Computed values

monoclinic KNbO2 [Cm]
functional: r²SCAN
volumetric mass density: 5.17 g/cm^3
ΔE vs. competing phases: 130 meV/atom
cohesive energy: 5.46 eV/atom

trigonal NiRu3Os6Cu6Zn2H2 [P3m1]
functional: r²SCAN
volumetric mass density: 13.87 g/cm^3
ΔE vs. competing phases: 69 meV/atom
cohesive energy: 5.14 eV/atom
D(E_F): 0.45 per eV per atom

rhombohedral Ir2Sb3As3 [R-3]
functional: r²SCAN+rVV10
volumetric mass density: 9.19 g/cm^3
ΔE vs. competing phases: 21 meV/atom
cohesive energy: 4.51 eV/atom

HfTi5N4 [C2/m]
functional: r²SCAN
volumetric mass density: 6.68 g/cm^3
ΔE vs. competing phases: 78 meV/atom
cohesive energy: 6.49 eV/atom
D(E_F): 0.51 per eV per atom

hexagonal Ni2SbTe2 [P6_3/mmc]
functional: r²SCAN+rVV10
volumetric mass density: 7.88 g/cm^3
ΔE vs. competing phases: -29 meV/atom
cohesive energy: 3.78 eV/atom
D(E_F): 0.43 per eV per atom

cubic Ir3CuBe4 [Im-3m]
functional: r²SCAN
volumetric mass density: 13.31 g/cm^3
ΔE vs. competing phases: 18 meV/atom
cohesive energy: 5.58 eV/atom
D(E_F): 0.37 per eV per atom

TlSc3O6 [Ia-3]
functional: r²SCAN
volumetric mass density: 5.70 g/cm^3
ΔE vs. competing phases: 46 meV/atom

orthorhombic Hf2CoPt5 [Amm2]
functional: r²SCAN
volumetric mass density: 18.42 g/cm^3
ΔE vs. competing phases: 31 meV/atom
cohesive energy: 6.73 eV/atom
D(E_F): 0.34 per eV per atom

LaPrNi8Ru2 [Pmmm]
functional: r²SCAN
volumetric mass density: 8.86 g/cm^3
ΔE vs. competing phases: 47 meV/atom
D(E_F): 0.73 per eV per atom

orthorhombic Ta2NiOs2Rh [Pmma]
functional: GGA-PBEsol
volumetric mass density: 17.42 g/cm^3
ΔE vs. competing phases: 47 meV/atom
D(E_F): 0.48 per eV per atom

monoclinic CdZn7P16 [Pc]
functional: r²SCAN+rVV10
volumetric mass density: 3.71 g/cm^3
ΔE vs. competing phases: 6 meV/atom
cohesive energy: 3.20 eV/atom

Mg4NiRh6Bi6 [Im-3m]
functional: r²SCAN+rVV10
volumetric mass density: 10.37 g/cm^3
ΔE vs. competing phases: 119 meV/atom
cohesive energy: 3.89 eV/atom
D(E_F): 0.33 per eV per atom